According to PBEsol+SOC, Y$_2$Rh$_5$P$_2$ (space group P4/mmm, No. 123) (remark: doubtful) has a N(E) within ~0.2 eV of E$_F$ of 0.484 states/eV per atom. According to HSE, Co$_6$PtNi (space group C2/m, No. 12) (-2.4% [100] uniaxial strain) has a total magnetic moment per atom of 1.63 μB per atom. According to HSE, RbInBiH (space group P3m1, No. 156) has a cell volume per atom of 31.7 A^3/atom. According to r2SCAN-L, WMo$_{11}$ (space group Immm, No. 71) (sheared by +5.4% between the [001] and [010] axes) has a N(E) within ~0.4 eV of E$_F$ of 0.640 states/eV per atom. According to LDA, B$_5$AlN$_4$P$_2$ (space group R3, No. 146) (+0.5% biaxial strain parallel to (0001)) has a theoretical band gap of 2.26 eV. According to GGA-PBEsol, SnGe$_2$SiSe$_8$ (space group P$\bar{4}$, No. 81) (-1% biaxial strain parallel to (100)) has a cell volume per atom of 27.1 A^3/atom. According to HSE, Ta7Co (space group Pm-3) (remark: doubtful: it includes the strain energy of another functional's geometry) has a formation energy from the elements of 0.08 eV/atom. At the r²SCAN level, Cr$_3$WB$_4$ (space group Pc, No. 7) shows a shortest W–X distance (X in the first shell) of 2.212 angstrom and a maximum first-shell W–neighbour separation r$_{max}$ of 2.327 angstrom. According to r2SCAN+D3(BJ), molybdenum diselenide (MoSe$_2$) (space group P$\bar{6}$m2, No. 187) (under an applied pressure of 4 GPa) has a cell volume per atom of 19.6 A^3/atom. According to rVV10, ordered Hf$_{0.25}$Zr$_{0.75}$Se$_3$ (space group Cm, No. 8) (+1.5% [010] uniaxial strain) (remark: doubtful: the gap is so narrow that the bands may be inverted) has a m$_h$* (harmonic average over directions) of 0.433 mₑ. According to DSH+SOC, Zr$_3$Pt$_2$NiGe$_3$ (space group P3m1, No. 156) (+1% (11$\bar{2}$0) biaxial strain, out-of-plane dimension fixed) has a theoretical minimum direct energy gap of 1.462 eV. According to GGA-PBEsol, Hf$_2$Ga$_3$ (space group Cmcm, No. 63) (+0.75% [010] uniaxial strain) has a maximum first-shell Hf–neighbour separation r$_{max}$ of 3.105 angstrom and an average Poisson strain of -0.233 %.